Simulation summary

Calculations on rock-salt calcium telluride with revPBE yield a calculated minimum direct band gap of 2.901 eV.
With DFT-LDA, we obtain for MgCdZnTe3 [P3m1] a calculated minimum direct band gap of 0.982 eV.
In experiments on AlAs (cubic, F-43m) at ambient pressure, the smallest direct gap is 2.95 eV. With HSE06 hybrid DFT, we obtain for zinc-blende aluminum arsenide [F-43m] (under 2 GPa) a calculated minimum direct band gap of 3.039 eV.
Calculations on chalcopyrite NaPN2 ((001) biaxial strain, ε = +4.5%) with GW (G₀W₀@PBE) yield a calculated minimum direct band gap of 6.348 eV.